Computed values

Within r²SCAN with HSE06's shift, amorphous ZrO2–SiO2–HfO2–La2O3 (50.3 mol% ZrO2, 27.2 mol% SiO2, 17.8 mol% HfO2, 4.7 mol% La2O3) (remark: a learned potential made the glass) is found to have a calculated Tauc gap of 5.414 eV and a refractive index at 633 nm of 1.981.

amorphous HfO2–ZrO2–Ta2O5–Al2O3 (53.6 mol% HfO2, 34.6 mol% ZrO2, 6.1 mol% Ta2O5, 5.6 mol% Al2O3) was studied in r²SCAN with HSE06's shift (remark: a learned potential made the glass), where its calculated Tauc gap equals 5.046 eV and its refractive index at 633 nm equals 2.090.

amorphous SiO2–CaO (73 mol% SiO2, 27 mol% CaO) was studied in r²SCAN with HSE06's shift (remark: a learned potential made the glass), where its calculated Tauc gap equals 6.544 eV and its refractive index at 633 nm equals 1.571.

Within r²SCAN with HSE06's shift, amorphous Ge44S56 (at.%) (remark: a learned potential made the glass; this method failed a lab check: Tauc gap, between like materials) is found to have a calculated Tauc gap of 1.388 eV.